Calculated properties

sodium lead chromium fluoride NaPbCrF₆ (P3̄1c, #163) by r2SCAN+U → 2p-projected electron count per F site in the occupied bands 5.6, F 2p-band center vs. VBM (occupied states) -3.69 eV
TlBa2PrCu2O7 (P4/mmm) by r2SCAN+U → 6s-projected electron count per Tl site in the occupied bands 1.0, Tl 6s-band center vs. VBM (occupied states) -5.05 eV, 6p-projected electron count per Tl site in the occupied bands 0.8, Tl 6p-band center vs. VBM (occupied states) -2.09 eV, 5p-projected electron count per Ba site in the occupied bands 5.9, Ba 5p-band center vs. VBM (occupied states) -10.56 eV
Au₈ZnSn₂ intermetallic (C2/m, #12) by r2SCAN → 5d-projected electron count per Au site in the occupied bands 9.7, centre of gravity of the occupied Au 5d states with respect to the Fermi energy -4.62 eV, 3d-projected electron count per Zn site in the occupied bands 10, centre of gravity of the occupied Zn 3d states with respect to the Fermi energy -7.75 eV, 5s-projected electron count per Sn site in the occupied bands 1.7, centre of gravity of the occupied Sn 5s states with respect to the Fermi energy -7.12 eV
Ge₃TeSe₂ (Cmc2₁, #36) by r2SCAN+rVV10 → 4s-projected electron count per Ge site in the occupied bands 1.8, Ge 4s-band center vs. VBM (occupied states) -7.17 eV, 4p-projected electron count per Ge site in the occupied bands 2.1, 5s-projected electron count per Te site in the occupied bands 1.8, Te 5s-band center vs. VBM (occupied states) -11.23 eV, 5p-projected electron count per Te site in the occupied bands 4.1